- Y-Au-Ag compound Y3Au2Ag3 (#157): r2SCAN+SOC density of states within about 0.4 eV of the Fermi level 0.584 states/eV per atom
- ytterbium iron sulfide (Yb2FeS4) (#141), substitutional Ag on the Fe site, on 1 of 4 sublattice sites: PBEsol (remark: doubtful) density of states within about 0.4 eV of the Fermi level 2.628 states/eV per atom, spin polarisation near the Fermi level 50.15 %, net spin moment of the cell 9.165 μB
- Sr-Pd-Zn compound SrPd2Zn (#12), neutral Sr vacancy (20-fold site), 36-atom supercell: BEEF-vdW density of states within about 0.4 eV of the Fermi level 0.324 states/eV per atom
- LuB2C (#55), substitutional Ge on the C site, on 1 of 8 sublattice sites: MS1 density of states within about 0.4 eV of the Fermi level 0.179 states/eV per atom